First-principles data

We ran DFT (PBEsol) on ordered Cd0.2Zn0.8O in #12 and found that its minimum optical phonon frequency ω_min at the Γ point (imaginary modes negative) is 87.36 cm^-1.

When ordered Sn0.5Ge2.5C in #160 (+1.5% (0001) biaxial strain) is calculated with DFT (PBEsol), the minimum optical phonon frequency ω_min at the Γ point (imaginary modes negative) is 48.04 cm^-1.

When Ga3La2Mg in #123 is calculated with HSE06 hybrid DFT, the minimum optical phonon frequency ω_min at the Γ point (imaginary modes negative) is 59.55 cm^-1.

We ran DFT (PBEsol) on ordered Cd0.25Hg0.5Zn0.25Te in #115 (+1% (110) biaxial strain) and found that its minimum optical phonon frequency ω_min at the Γ point (imaginary modes negative) is 24.05 cm^-1.

When In2Sc2YN5 in #8 (+4.5% (001) biaxial strain) is calculated with r2SCAN meta-GGA, the minimum optical phonon frequency ω_min at the Γ point (imaginary modes negative) is 79.67 cm^-1, the average high-frequency dielectric constant is 8.564 and the n_avg (long-wavelength limit, mean over directions) is 2.926.

When Bi2LuK3O8 in #164 is calculated with r2SCAN+D3(BJ)-ATM, the minimum optical phonon frequency ω_min at the Γ point (imaginary modes negative) is -81.09 cm^-1, the average high-frequency dielectric constant is 3.806 and the n_avg (long-wavelength limit, mean over directions) is 1.951.

We ran SOGGA on KNaZn2Sb2 in P-3m1 and found that its minimum optical phonon frequency ω_min at the Γ point (imaginary modes negative) is 40.76 cm^-1.

When HfMnAu4 in C2/m is calculated with SevenNet-l3i5 (machine-learned potential), the minimum optical phonon frequency ω_min at the Γ point (imaginary modes negative) is 52.91 cm^-1.

When ZrCuGa2 in P4/mmm (at 1.5 GPa) is calculated with HSE06 hybrid DFT, the minimum optical phonon frequency ω_min at the Γ point (imaginary modes negative) is 96.81 cm^-1.

We ran DFT (PBEsol) on Mg4AuIn in I422 and found that its minimum optical phonon frequency ω_min at the Γ point (imaginary modes negative) is 66.38 cm^-1.

When In7As2Sb5 in #160 is calculated with DFT (PBEsol), the minimum optical phonon frequency ω_min at the Γ point (imaginary modes negative) is 20.19 cm^-1, the orientation-averaged phonon thermal conductivity at 300 K is 7.673 W/m·K, the lattice contribution to the thermal conductivity normal to the c axis at 300 K is 7.931 W/m·K, the c-axis lattice thermal conductivity at 300 K is 7.158 W/m·K and the isotropic average of the lattice thermal conductivity tensor at 300 K in the absence of isotopic disorder is 7.697 W/m·K.

We ran rVV10 on Bi2BaO4 in #12 (+2.4% (100) biaxial strain) and found that its minimum optical phonon frequency ω_min at the Γ point (imaginary modes negative) is 40.00 cm^-1.

When ordered Hf0.75Zr0.25N in #25 is calculated with DFT (PBEsol), the minimum optical phonon frequency ω_min at the Γ point (imaginary modes negative) is 132.7 cm^-1, the λe-ph is 0.352 and the electron mean free path (EMFP) at 300 K is 9.802 nm.

When C49 ZrSi2 (-2% (001) biaxial strain) is calculated with DFT (PBEsol), the minimum optical phonon frequency ω_min at the Γ point (imaginary modes negative) is 163.3 cm^-1.

We ran DFT (PBEsol) on LiI in #194 (remark: doubtful: two programs disagree under PBEsol) and found that its minimum optical phonon frequency ω_min at the Γ point (imaginary modes negative) is 12.44 cm^-1.

We ran r2SCAN meta-GGA on NaAlPb2O6 in R3 (on the lattice of NaFePb2O6) and found that its minimum optical phonon frequency ω_min at the Γ point (imaginary modes negative) is 117.1 cm^-1.